Q: What does r²SCAN give for an In atom (with a share of the trapped electrons; neighbours O at 2.21, 2.27, 2.36 and 2.41 Å; nearest metal Zn at 2.82 Å; 1.48 Å from the defect) at an O vacancy (charge 0; the missing O was bonded to 1 In and 3 Zn; nearest metals In at 1.5 Å, Zn at 1.7 Å, Zn at 2.4 Å, Zn at 2.4 Å and In at 3.4 Å) in a-In-Zn-O (cation ratio In:Zn = 1:1) (remark: such values missed their lab check, which had only other elements; a learned potential made the glass)?
A: The ¹¹⁵In quadrupole coupling C_Q (eQV_zz/h) is -199 MHz and the electric field gradient asymmetry parameter is 0.37.

Task: estimate the ωB97M-V//ωB97X-D3(BJ) result for the gas-phase dissociation iBu⁻ → C3H6 + CH3⁻ (parent molecule: isobutyl radical) (remark: not checked against measurements).
Answer: reaction energy for dissociation at 0 K 0.93 eV

Task: estimate the RPBE-D3//r2SCAN+rVV10 result for HNEtMe adsorbed on fluorinated α-Al2O3(0001), with 15.3 bridging F per nm² (coverage 0.73 per nm², intact) (remark: not checked against measurements).
Answer: binding energy to the surface (negative if bound) -0.35 eV

Q: What does scalar-relativistic r2SCAN give for an isolated pair of neutral As and Ta atoms (lowest electronic state found, classical scattering by the repulsive part of the potential, As striking Ta at rest, by laboratory energy) (remark: not checked against measurements)?
A: The nuclear stopping cross-section S_n(E) at E = 141 eV is 273 eV Å², the nuclear stopping cross-section S_n(E) at E = 424 eV is 525 eV Å², the nuclear stopping cross-section S_n(E) at E = 1414 eV is 986 eV Å² and the nuclear stopping cross-section S_n(E) at E = 4242 eV is 1660 eV Å².